Compound, Space group, Theory, Result
PtAs, P-3m1, DFT (r2SCAN), "ħω_p (intraband, unscreened) 6.89 eV; minimum unscreened ħω_p over polarizations 5.85 eV; lowest plasmon excitation energy 16.42 eV; plasmonic FOM (−Re ε/Im ε) at 633 nm 0.01; solar absorptivity of the opaque material 33 %; luminous transmittance T_lum for a 10 nm thin film 19 %"
tetragonal Heusler Rh2MnSb, -, DFT (r2SCAN), "ħω_p (intraband, unscreened) 5.43 eV; minimum unscreened ħω_p over polarizations 4.09 eV; solar absorptivity of the opaque material 47 %; luminous transmittance T_lum for a 10 nm thin film 28 %; mean interband ε″ (800–2500 nm) 14"
Mo4Al, I4/m, DFT (r2SCAN), "ħω_p (intraband, unscreened) 3.95 eV; minimum unscreened ħω_p over polarizations 3.84 eV; lowest plasmon excitation energy 23.25 eV; solar absorptivity of the opaque material 39 %; luminous transmittance T_lum for a 10 nm thin film 11 %; spectral extent of optical hyperbolicity 0.00 eV"
Ca2MgGa3, Cm, DFT (r2SCAN), "ħω_p (intraband, unscreened) 3.63 eV; minimum unscreened ħω_p over polarizations 2.59 eV; lowest plasmon excitation energy 12.36 eV; solar absorptivity of the opaque material 43 %; luminous transmittance T_lum for a 10 nm thin film 16 %; spectral extent of optical hyperbolicity 0.00 eV"
Hf4CN, I41md, DFT (r2SCAN), "ħω_p (intraband, unscreened) 3.65 eV; minimum unscreened ħω_p over polarizations 3.51 eV; solar absorptivity of the opaque material 51 %; luminous transmittance T_lum for a 10 nm thin film 35 %; mean interband ε″ (800–2500 nm) 19"
BaPd5Al2, Immm, DFT (r2SCAN), "ħω_p (intraband, unscreened) 4.20 eV; minimum unscreened ħω_p over polarizations 3.49 eV; plasmonic FOM (−Re ε/Im ε) at 633 nm 0.11; solar absorptivity of the opaque material 42 %; luminous transmittance T_lum for a 10 nm thin film 25 %; spectral extent of optical hyperbolicity 0.00 eV"
uranium trialuminide (UAl3), Pm-3m, DFT (r2SCAN), "ħω_p (intraband, unscreened) 4.92 eV; lowest plasmon excitation energy 15.42 eV; plasmonic FOM (−Re ε/Im ε) at 633 nm 0.06; solar absorptivity of the opaque material 41 %; luminous transmittance T_lum for a 10 nm thin film 23 %; mean interband ε″ (800–2500 nm) 31"
V12Rh3Pt, Pmmm, DFT (r2SCAN), "ħω_p (intraband, unscreened) 3.42 eV; minimum unscreened ħω_p over polarizations 3.33 eV; lowest plasmon excitation energy 10.87 eV; plasmonic FOM (−Re ε/Im ε) at 633 nm 0.32; solar absorptivity of the opaque material 32 %; luminous transmittance T_lum for a 10 nm thin film 12 %"